Calculations on the (100) surface of ErCo2Si2 in I4/mmm (3.8 Å film) with DFT-PBEsol yield a N(E) within ~0.2 eV of EF of 2.142 states/eV per atom, a DOS spin polarization near EF of -62.28 % and a largest local magnetic moment (spin contribution) of 2.478 Bohr magnetons.
With hybrid DFT (HSE06), we obtain for a neutral As interstitial (As_i) in monoclinic ordered AlP0.875As0.125 in No. 6 (supercell of 32 atoms) a theoretical occupied-unoccupied gap of 0.000 eV.
With hybrid DFT (HSE06), we obtain for a neutral vacancy on the Ga sublattice (V_Ga) in tetragonal indium gallium telluride InGa2Te4 in No. 82 (supercell of 35 atoms) a N(E) within ~0.4 eV of EF of 0.245 states/eV per atom.
Calculations on orthorhombic titanium molybdenum cobalt silicide Ti3MoCo2Si3 in No. 38 with r²SCAN+rVV10 yield a mean atomic volume of 13.4 Å³ per atom.